| Compound | Symmetry | Method | Average volume per atom [Å^3/atom] |
|---|---|---|---|
| Cu2ZnAlTe4 | Fmm2, orthorhombic | r2SCAN | 27.1 |
| Ta3Nb4Co6 | R-3m, rhombohedral | PET-OMat-S (machine-learned potential) | 14.4 |